Computed values

PBE predicts that a 2D sheet of GST124 has a calculated bandgap of 0.80 eV.